DFT results

| Formula | Symmetry | System | Functional | Work function [eV] |
|---|---|---|---|---|
| B4 Co4 Mg1 Sc1 | P4/mmm, no. 123 | (001) facet, no spin | r2SCAN | 3.18 |
| Gd1 Ni1 | Cmcm, no. 63 | (010) facet | r2SCAN | 2.71 |